Computed values

Mg14CrVO16 (P4/mmm) by r²SCAN => spin-wave velocity along the slowest direction 1.2 km/s
Mg14NiMnO16 (Pmmm) by r²SCAN => spin-wave velocity along the slowest direction 0.91 km/s
Sr2BiFeO5 (Cmc21) by r²SCAN => spin-wave velocity along the slowest direction 0.09 km/s
Zr3Co2RhGa3 (P-62m) by r²SCAN => spin-wave velocity along the slowest direction 47 km/s
Ba2FeInO5 (Cmc21) by r²SCAN => spin-wave velocity along the slowest direction 0.16 km/s
Li2TiV2O6 (P-1) by r²SCAN => spin-wave velocity along the slowest direction 2.6 km/s